At the rVV10 level, ZrW2S5Se (Cm) (+2.25% (001) biaxial strain, out-of-plane dimension fixed) shows a lowest Γ-point phonon frequency excluding acoustic modes (imaginary reported as negative) of 53.72 cm^-1.
At the GAM level, CsPN2 (Fd-3m) shows a lowest Γ-point phonon frequency excluding acoustic modes (imaginary reported as negative) of 148.6 cm^-1.
At the HSE06 hybrid DFT level, B2 CoFe (Pm-3m) (+2.4% (110) biaxial strain, out-of-plane dimension fixed) shows a lowest Γ-point phonon frequency excluding acoustic modes (imaginary reported as negative) of 240.2 cm^-1.
According to N12, CuHg2InTe4 (Cm) (+3.6% equibiaxial strain in (010)) has a lowest Γ-point phonon frequency excluding acoustic modes (imaginary reported as negative) of 25.06 cm^-1.
At the BLYP level, HfPt2O6 (P-31m) shows a lowest Γ-point phonon frequency excluding acoustic modes (imaginary reported as negative) of 146.8 cm^-1.
At the PET-MAD-S 1.6+D3(BJ) (machine-learned potential) level, IrTeBr (P3m1) (in the unit cell of IrTeCl) shows a lowest Γ-point phonon frequency excluding acoustic modes (imaginary reported as negative) of 125.9 cm^-1.
According to r2SCAN+D3(BJ), HfZrPtSe6 (P3m1) (+2.25% shear strain between [11-20] and [1-100]) has a lowest Γ-point phonon frequency excluding acoustic modes (imaginary reported as negative) of 19.32 cm^-1.
According to DFT-LDA, PtPdSi4 (P4/mmm) (under an applied pressure of 15 GPa) has a lowest Γ-point phonon frequency excluding acoustic modes (imaginary reported as negative) of 84.74 cm^-1.
At the r2SCAN meta-GGA level, YMnSi (P4/nmm) shows a lowest Γ-point phonon frequency excluding acoustic modes (imaginary reported as negative) of 136.6 cm^-1.
According to r2SCAN meta-GGA, Hf2CSn MAX phase (P63/mmc) (+2.25% shear strain between [1-100] and [0001]) has a lowest Γ-point phonon frequency excluding acoustic modes (imaginary reported as negative) of 52.02 cm^-1.
According to PET-MAD-S 1.6 (machine-learned potential), AuCuIn4 (P4/mmm) (-0.5% biaxial strain in the (110) plane) has a lowest Γ-point phonon frequency excluding acoustic modes (imaginary reported as negative) of 55.93 cm^-1.
According to r2SCAN meta-GGA, B5P3Sb2 (R3m) (+1% equibiaxial strain in (0001)) has a lowest Γ-point phonon frequency excluding acoustic modes (imaginary reported as negative) of 83.77 cm^-1.
At the HSE06 hybrid DFT level, HfMnGa (I4mm) shows a lowest Γ-point phonon frequency excluding acoustic modes (imaginary reported as negative) of 155.9 cm^-1.
According to r2SCAN meta-GGA, Ga3AlPSb3 (Cm) has a lowest Γ-point phonon frequency excluding acoustic modes (imaginary reported as negative) of 52.27 cm^-1.
At the HSE06 hybrid DFT level, BaRuAs (P4/nmm) (+2% (001) biaxial strain, out-of-plane dimension fixed) shows a lowest Γ-point phonon frequency excluding acoustic modes (imaginary reported as negative) of 61.28 cm^-1.
At the GGA-PBEsol level, MgZn4SeTe4 (Imm2) (+2.4% uniaxial strain along [001]) shows a lowest Γ-point phonon frequency excluding acoustic modes (imaginary reported as negative) of 35.51 cm^-1.